r2SCAN+U run on MnF4 (space group C2) (remark: the magnetic order is undecided) finished: magnetic moment per atom = 0.60 μB per atom
DFT (PBE) run on UMo8 (space group R-3) finished: crystallographic density Dx = 11.49 g/cm^3, E_compound − E_competing phases = 51 meV atom⁻¹, cohesion energy = 6.26 eV atom⁻¹, electronic density of states at the Fermi level N(EF) = 0.71 per eV per atom
r2SCAN+U run on KFeF5 (space group P4/mmm) finished: crystallographic density Dx = 2.85 g/cm^3, E_compound − E_competing phases = 8 meV atom⁻¹
DFT (r2SCAN) run on Li2Ag7Al3 (space group I4/mmm) finished: bulk modulus B = 90 GPa
DFT (PBE) run on Cs2PbSe2 (space group C2/m) finished: calculated minimum direct band gap = 1.08 eV
hybrid DFT (HSE06) run on TlSnF3 (space group Cc) finished: calculated minimum direct band gap = 3.69 eV
r2SCAN+rVV10 run on YbCN2 (space group R-3m) finished: calculated minimum direct band gap = 0.16 eV
DFT (r2SCAN) run on ordered Sr1.5Ca1.5Cd (space group P4/mmm) finished: mean atomic volume = 39.8 Å^3/atom